HSE06 run on SrCaAgSb (space group #216) finished: calculated band gap E_g = 0.20 eV
PBEsol run on Ti2Ag (space group #139), -1.5% uniaxial strain along [001], other dimensions held finished: mean density of states in a window of roughly ±0.2 eV centred on E_F = 0.679 states/eV per atom, Fermi-surface average of v_F = 3.346 10⁵ m/s, E_strained − E_unstrained = 1.584 meV/atom, longitudinal stress in uniaxial tension (+) or compression (−) = -2.371 GPa